With DFT (PBEsol), we obtain for hexagonal La-Rh-Ga compound LaRh3Ga2 (P6/mmm) a volume of 17.1 Å³/atom.

With r²SCAN+rVV10, we obtain for monoclinic silver metaborate (C2/m) a hole mass (harmonic mean over directions) of 2.039 m_e.

With hybrid DFT (HSE06), we obtain for MoTaW4 (Cmmm) (remark: without LO-TO splitting) a highest zone-center phonon frequency of 254 cm-1.

Calculations on InGa3Te2Se2 (R3m) with SCAN+rVV10 yield a mean electron effective mass of 0.10 m_e.